Calculated properties

crystal & space group & functional & result \\
\hline
hexagonal MgPd3 & P63/mmc, no. 194 & r²SCAN & magnetic polarization J 0.030 T; Fermi-level spin polarization -13 % \\
hexagonal Fe2Pt & P63/mmc, no. 194 & r²SCAN & magnetic polarization J 1.78 T; Fermi-level spin polarization -52 % \\
hexagonal AlCo2La & P63/mmc, no. 194 & r²SCAN & magnetic polarization J 0.44 T; Fermi-level spin polarization -30 % \\
hexagonal AlCu3Ti2 & P63/mmc, no. 194 & r²SCAN & magnetic polarization J 0.43 T; Fermi-level spin polarization 4 % \\
tetragonal ordered W0.5Mo0.5Cr & P4/mmm, no. 123 & r²SCAN & magnetic polarization J 0.057 T; Fermi-level spin polarization -20 % \\
monoclinic Au6RhTi2 & C2/m, no. 12 & r²SCAN & magnetic polarization J 0.010 T; Fermi-level spin polarization 4 % \\
tetragonal Hf5RhSb2 & I4/mcm, no. 140 & r²SCAN & magnetic polarization J 0.039 T; Fermi-level spin polarization 9 % \\
Ca8InGa2 & Immm & r²SCAN & magnetic polarization J 0.020 T; Fermi-level spin polarization 37 % \\
cubic Eu3Pb13Rh4 & Pm-3n, no. 223 & r²SCAN & magnetic polarization J 0.16 T; Fermi-level spin polarization 6 % \\
CuMg2Co3O8 & R3m & r²SCAN+U & magnetic polarization J 0.17 T \\
monoclinic Cr2S4Zr & C2/m, no. 12 & r²SCAN & magnetic polarization J 0.64 T; Fermi-level spin polarization 52 % \\
cubic Co5NiTe8 & F-43m, no. 216 & r²SCAN & magnetic polarization J 0.048 T; Fermi-level spin polarization 1 % \\
monoclinic CaLa7O24Sc8 & Pm, no. 6 & r²SCAN & magnetic polarization J 0.017 T; Fermi-level spin polarization -52 % \\
trigonal Ba3O9ScZr2 & P-3m1, no. 164 & r²SCAN & magnetic polarization J 0.052 T; Fermi-level spin polarization -91 % \\
monophosphate tungsten bronze O19P2W5 & P21/c, no. 14 & r²SCAN+U & magnetic polarization J 0.065 T; Fermi-level spin polarization 96 % \\
HfTiN & P3m1 & r²SCAN & magnetic polarization J 0.069 T; Fermi-level spin polarization -19 % \\
orthorhombic C2LiN4Yb & Pbcn, no. 60 & r²SCAN & magnetic polarization J 0.12 T \\
rhombohedral Np3Rb3S8V & R-3m, no. 166 & r²SCAN+rVV10 & magnetic polarization J 0.36 T \\
KSrPuCl6 & P-31c & r²SCAN+U & magnetic polarization J 0.19 T \\
cubic EuH3Ni & Pm-3m, no. 221 & r²SCAN & magnetic polarization J 1.73 T; Fermi-level spin polarization 59 % \\
FeAm2SbO7 & Imma & r²SCAN+U & magnetic polarization J 0.99 T \\
monoclinic IrLi4O6Tc & C2, no. 5 & r²SCAN & magnetic polarization J 0.22 T \\
rhombohedral Ni7Rh2Y3 & R-3m, no. 166 & r²SCAN & magnetic polarization J 0.19 T; Fermi-level spin polarization -44 % \\
cubic CrFeMnSi & F-43m, no. 216 & r²SCAN & magnetic polarization J 0.27 T; Fermi-level spin polarization 100 % \\